Compound; System; Functional; Remark; Result
MoH2Cp2 adsorbed on Mo(110) precovered with 4.6 NH per nm²; supercell area of 1.75 nm²; optB88-vdW//rev-vdW-DF2; "the same calculation in rev-vdW-DF2 missed its lab check on clean surfaces; an adsorbate's ring lies on the surface, and has nearly left its metal; an adsorbed state may be short-lived; it may split as it lands"; ΔE_ads relative to the clean surface (positive = weaker adsorption) 0.60 eV
a-InGaO (In:Ga = 3:1); "In atom (bonded to 6 O; to 5 O without the defect; 3.69 Å from the defect) at an O vacancy holding one H (charge +1; as H on metal; the missing O was bonded to 4 In; nearest metals In at 2.2 Å, In at 2.3 Å, In at 2.3 Å, In at 2.4 Å and In at 3.6 Å)"; HSE06 on r2SCAN geometries; "such values missed their lab check, which had only other elements; a learned potential made the glass; the sign means little, as η is near 1"; C_Q(¹¹⁵In) 186 MHz